hexagonal tungsten silicide (P6222, #180)
functional: r²SCAN
strong optical absorption onset E_onset at 10 μm⁻¹: 1.273 eV
589 nm reflectivity: 54.96 %
index of refraction n for 589 nm light: 5.851
extinction coefficient κ (λ = 589 nm): 2.243
index of refraction n for 193 nm light: 2.561
extinction coefficient κ (λ = 193 nm): 3.546
experimental value: WSi2 (C11b, I4/mmm): refractive index 1.073 (single crystal, at 193.7 nm, along c, reflectivity and ellipsometry)